When NaZn3AlS5 [Cmc21] is calculated with DFT-HSE06, the theoretical least direct gap is 3.18 eV.

When Dy5Pd2In [P212121] is calculated with DFT-r2SCAN, the formation energy is -0.6 eV/atom.